First-principles data

isolated system of one neutral copper atom and one neutral bromine atom, pair potential normalized to the Coulomb repulsion of the bare nuclei, lowest electronic state obtained by scalar-relativistic r2SCAN (remark: not checked against measurements) -> Coulomb screening function at an internuclear distance of 0.25 Å 0.177, Coulomb screening function at an internuclear distance of 0.3 Å 0.140, Coulomb screening function at an internuclear distance of 0.35 Å 0.108, Coulomb screening function at an internuclear distance of 0.4 Å 0.0846, Coulomb screening function at an internuclear distance of 0.45 Å 0.0681, Coulomb screening function at an internuclear distance of 0.5 Å 0.0553
isolated system of one neutral tantalum atom and one neutral gold atom, pair potential normalized to the Coulomb repulsion of the bare nuclei, lowest electronic state obtained by scalar-relativistic r2SCAN (remark: not checked against measurements) -> Coulomb screening function at an internuclear distance of 1 Å 0.00366
isolated system of one neutral calcium atom and one neutral chromium atom, pair potential normalized to the Coulomb repulsion of the bare nuclei, lowest electronic state obtained by scalar-relativistic r2SCAN (remark: not checked against measurements) -> Coulomb screening function at an internuclear distance of 0.2 Å 0.265, Coulomb screening function at an internuclear distance of 0.25 Å 0.207, Coulomb screening function at an internuclear distance of 0.3 Å 0.162, Coulomb screening function at an internuclear distance of 0.35 Å 0.127, Coulomb screening function at an internuclear distance of 0.4 Å 0.101, Coulomb screening function at an internuclear distance of 0.45 Å 0.0820
an isolated pair of neutral Be and Rh atoms, lowest electronic state found, the interaction energy over the bare nuclei's repulsion by scalar-relativistic r2SCAN (remark: not checked against measurements) -> Coulomb screening function at an internuclear distance of 1.5 Å -0.000349, Coulomb screening function at an internuclear distance of 1.6 Å -0.00106
isolated system of one neutral scandium atom and one neutral lanthanum atom, pair potential normalized to the Coulomb repulsion of the bare nuclei, lowest electronic state obtained by scalar-relativistic r2SCAN (remark: not checked against measurements) -> Coulomb screening function at an internuclear distance of 0.3 Å 0.132, Coulomb screening function at an internuclear distance of 0.35 Å 0.104, Coulomb screening function at an internuclear distance of 0.4 Å 0.0835, Coulomb screening function at an internuclear distance of 0.45 Å 0.0684, Coulomb screening function at an internuclear distance of 0.5 Å 0.0557, Coulomb screening function at an internuclear distance of 0.6 Å 0.0366
an isolated pair of neutral C and Ag atoms, lowest electronic state found, the interaction energy over the bare nuclei's repulsion by scalar-relativistic r2SCAN (remark: not checked against measurements) -> Coulomb screening function at an internuclear distance of 0.15 Å 0.343, Coulomb screening function at an internuclear distance of 0.2 Å 0.269, Coulomb screening function at an internuclear distance of 0.25 Å 0.212, Coulomb screening function at an internuclear distance of 0.3 Å 0.166, Coulomb screening function at an internuclear distance of 0.35 Å 0.132, Coulomb screening function at an internuclear distance of 0.4 Å 0.107
isolated system of one neutral helium atom and one neutral magnesium atom, pair potential normalized to the Coulomb repulsion of the bare nuclei, lowest electronic state obtained by scalar-relativistic r2SCAN (remark: not checked against measurements) -> Coulomb screening function at an internuclear distance of 2 Å 0.00416, Coulomb screening function at an internuclear distance of 2.2 Å 0.00317, Coulomb screening function at an internuclear distance of 2.4 Å 0.00237, Coulomb screening function at an internuclear distance of 2.6 Å 0.00173, Coulomb screening function at an internuclear distance of 2.8 Å 0.00123, Coulomb screening function at an internuclear distance of 3 Å 0.000864
isolated system of one neutral carbon atom and one neutral gallium atom, pair potential normalized to the Coulomb repulsion of the bare nuclei, lowest electronic state obtained by scalar-relativistic r2SCAN (remark: not checked against measurements) -> Coulomb screening function at an internuclear distance of 0.125 Å 0.418, Coulomb screening function at an internuclear distance of 0.15 Å 0.362, Coulomb screening function at an internuclear distance of 0.2 Å 0.273, Coulomb screening function at an internuclear distance of 0.25 Å 0.212, Coulomb screening function at an internuclear distance of 0.3 Å 0.170, Coulomb screening function at an internuclear distance of 0.35 Å 0.139
an isolated pair of neutral Ge and Lu atoms, lowest electronic state found, the interaction energy over the bare nuclei's repulsion by scalar-relativistic r2SCAN (remark: not checked against measurements) -> Coulomb screening function at an internuclear distance of 1.4 Å 0.00121, Coulomb screening function at an internuclear distance of 1.5 Å 0.000825, Coulomb screening function at an internuclear distance of 1.6 Å 0.000548, Coulomb screening function at an internuclear distance of 1.8 Å 0.000201, Coulomb screening function at an internuclear distance of 2 Å 1.93e-05, Coulomb screening function at an internuclear distance of 2.2 Å -0.000102
isolated system of one neutral chromium atom and one neutral lead atom, pair potential normalized to the Coulomb repulsion of the bare nuclei, lowest electronic state obtained by scalar-relativistic r2SCAN (remark: not checked against measurements; lacks spin-orbit coupling, which matters here) -> Coulomb screening function at an internuclear distance of 1.6 Å 0.000906, Coulomb screening function at an internuclear distance of 1.8 Å 0.000395, Coulomb screening function at an internuclear distance of 2 Å 0.000133, Coulomb screening function at an internuclear distance of 2.2 Å 4.15e-06, Coulomb screening function at an internuclear distance of 2.4 Å -6.76e-05
an isolated pair of neutral Zr and Pb atoms, lowest electronic state found, the interaction energy over the bare nuclei's repulsion by scalar-relativistic r2SCAN (remark: not checked against measurements; r2SCAN's free Zr atom has a configuration that isn't the lowest in CCSD(T); lacks spin-orbit coupling, which matters here) -> Coulomb screening function at an internuclear distance of 1.8 Å 0.000425, Coulomb screening function at an internuclear distance of 2 Å 0.000170, Coulomb screening function at an internuclear distance of 2.2 Å 2.39e-05, Coulomb screening function at an internuclear distance of 2.4 Å -5.4e-05, Coulomb screening function at an internuclear distance of 2.6 Å -0.000101
isolated system of one neutral arsenic atom and one neutral tin atom, pair potential normalized to the Coulomb repulsion of the bare nuclei, lowest electronic state obtained by scalar-relativistic r2SCAN (remark: not checked against measurements) -> Coulomb screening function at an internuclear distance of 0.7 Å 0.0236, Coulomb screening function at an internuclear distance of 0.8 Å 0.0165, Coulomb screening function at an internuclear distance of 0.9 Å 0.0113, Coulomb screening function at an internuclear distance of 1 Å 0.00772, Coulomb screening function at an internuclear distance of 1.1 Å 0.00532, Coulomb screening function at an internuclear distance of 1.2 Å 0.00370
isolated system of one neutral nitrogen atom and one neutral antimony atom, pair potential normalized to the Coulomb repulsion of the bare nuclei, lowest electronic state obtained by scalar-relativistic r2SCAN (remark: not checked against measurements) -> Coulomb screening function at an internuclear distance of 1 Å 0.0123, Coulomb screening function at an internuclear distance of 1.1 Å 0.00825, Coulomb screening function at an internuclear distance of 1.2 Å 0.00510, Coulomb screening function at an internuclear distance of 1.3 Å 0.00279, Coulomb screening function at an internuclear distance of 1.4 Å 0.00117, Coulomb screening function at an internuclear distance of 1.5 Å 9.01e-05
an isolated pair of neutral Br and Ag atoms, lowest electronic state found, the interaction energy over the bare nuclei's repulsion by scalar-relativistic r2SCAN (remark: not checked against measurements) -> Coulomb screening function at an internuclear distance of 1.3 Å 0.00244, Coulomb screening function at an internuclear distance of 1.4 Å 0.00164, Coulomb screening function at an internuclear distance of 1.5 Å 0.00106, Coulomb screening function at an internuclear distance of 1.6 Å 0.000650, Coulomb screening function at an internuclear distance of 1.8 Å 0.000134, Coulomb screening function at an internuclear distance of 2 Å -0.000128
isolated system of one neutral chromium atom and one neutral antimony atom, pair potential normalized to the Coulomb repulsion of the bare nuclei, lowest electronic state obtained by scalar-relativistic r2SCAN (remark: not checked against measurements) -> Coulomb screening function at an internuclear distance of 1.3 Å 0.00351, Coulomb screening function at an internuclear distance of 1.4 Å 0.00248, Coulomb screening function at an internuclear distance of 1.5 Å 0.00173, Coulomb screening function at an internuclear distance of 1.6 Å 0.00119, Coulomb screening function at an internuclear distance of 1.8 Å 0.000464, Coulomb screening function at an internuclear distance of 2 Å 7.24e-05
isolated system of one neutral neon atom and one neutral vanadium atom, pair potential normalized to the Coulomb repulsion of the bare nuclei, lowest electronic state obtained by scalar-relativistic r2SCAN (remark: not checked against measurements; r2SCAN's free V atom has a configuration that isn't the lowest in CCSD(T)) -> Coulomb screening function at an internuclear distance of 2.2 Å 0.000124, Coulomb screening function at an internuclear distance of 2.4 Å 6.48e-05, Coulomb screening function at an internuclear distance of 2.6 Å 3.53e-05
an isolated pair of neutral Ne and Co atoms, lowest electronic state found, the interaction energy over the bare nuclei's repulsion by scalar-relativistic r2SCAN (remark: not checked against measurements) -> Coulomb screening function at an internuclear distance of 0.15 Å 0.358, Coulomb screening function at an internuclear distance of 0.2 Å 0.271, Coulomb screening function at an internuclear distance of 0.25 Å 0.212, Coulomb screening function at an internuclear distance of 0.3 Å 0.172, Coulomb screening function at an internuclear distance of 0.35 Å 0.137, Coulomb screening function at an internuclear distance of 0.4 Å 0.107
isolated system of one neutral gallium atom and one neutral iodine atom, pair potential normalized to the Coulomb repulsion of the bare nuclei, lowest electronic state obtained by scalar-relativistic r2SCAN (remark: not checked against measurements) -> Coulomb screening function at an internuclear distance of 1.3 Å 0.00268, Coulomb screening function at an internuclear distance of 1.4 Å 0.00189, Coulomb screening function at an internuclear distance of 1.5 Å 0.00130, Coulomb screening function at an internuclear distance of 1.6 Å 0.000853, Coulomb screening function at an internuclear distance of 1.8 Å 0.000258, Coulomb screening function at an internuclear distance of 2 Å -8.15e-05
isolated system of one neutral neon atom and one neutral zinc atom, pair potential normalized to the Coulomb repulsion of the bare nuclei, lowest electronic state obtained by scalar-relativistic r2SCAN (remark: not checked against measurements) -> Coulomb screening function at an internuclear distance of 1.6 Å 0.00125, Coulomb screening function at an internuclear distance of 1.8 Å 0.000702, Coulomb screening function at an internuclear distance of 2 Å 0.000413, Coulomb screening function at an internuclear distance of 2.2 Å 0.000247, Coulomb screening function at an internuclear distance of 2.4 Å 0.000146, Coulomb screening function at an internuclear distance of 2.6 Å 8.45e-05
isolated system of one neutral silicon atom and one neutral krypton atom, pair potential normalized to the Coulomb repulsion of the bare nuclei, lowest electronic state obtained by scalar-relativistic r2SCAN (remark: not checked against measurements) -> Coulomb screening function at an internuclear distance of 0.5 Å 0.0720, Coulomb screening function at an internuclear distance of 0.6 Å 0.0490, Coulomb screening function at an internuclear distance of 0.7 Å 0.0341, Coulomb screening function at an internuclear distance of 0.8 Å 0.0250, Coulomb screening function at an internuclear distance of 0.9 Å 0.0190, Coulomb screening function at an internuclear distance of 1 Å 0.0146
isolated system of one neutral chromium atom and one neutral tellurium atom, pair potential normalized to the Coulomb repulsion of the bare nuclei, lowest electronic state obtained by scalar-relativistic r2SCAN (remark: not checked against measurements) -> Coulomb screening function at an internuclear distance of 0.3 Å 0.133, Coulomb screening function at an internuclear distance of 0.35 Å 0.105, Coulomb screening function at an internuclear distance of 0.4 Å 0.0841, Coulomb screening function at an internuclear distance of 0.45 Å 0.0686, Coulomb screening function at an internuclear distance of 0.5 Å 0.0559, Coulomb screening function at an internuclear distance of 0.6 Å 0.0363
isolated system of one neutral lithium atom and one neutral silicon atom, pair potential normalized to the Coulomb repulsion of the bare nuclei, lowest electronic state obtained by scalar-relativistic r2SCAN (remark: not checked against measurements) -> Coulomb screening function at an internuclear distance of 1.2 Å 0.0166, Coulomb screening function at an internuclear distance of 1.3 Å 0.0131, Coulomb screening function at an internuclear distance of 1.4 Å 0.00994, Coulomb screening function at an internuclear distance of 1.5 Å 0.00627, Coulomb screening function at an internuclear distance of 1.6 Å 0.00307, Coulomb screening function at an internuclear distance of 1.8 Å -0.00186
isolated system of one neutral antimony atom and one neutral platinum atom, pair potential normalized to the Coulomb repulsion of the bare nuclei, lowest electronic state obtained by scalar-relativistic r2SCAN (remark: not checked against measurements; lacks spin-orbit coupling, which matters here) -> Coulomb screening function at an internuclear distance of 1.2 Å 0.00278, Coulomb screening function at an internuclear distance of 1.3 Å 0.00192, Coulomb screening function at an internuclear distance of 1.4 Å 0.00131, Coulomb screening function at an internuclear distance of 1.5 Å 0.000851, Coulomb screening function at an internuclear distance of 1.6 Å 0.000529, Coulomb screening function at an internuclear distance of 1.8 Å 0.000141
isolated system of one neutral hydrogen atom and one neutral magnesium atom, pair potential normalized to the Coulomb repulsion of the bare nuclei, lowest electronic state obtained by scalar-relativistic r2SCAN (remark: not checked against measurements) -> Coulomb screening function at an internuclear distance of 1.2 Å 0.00570, Coulomb screening function at an internuclear distance of 1.3 Å -0.00175, Coulomb screening function at an internuclear distance of 1.4 Å -0.00736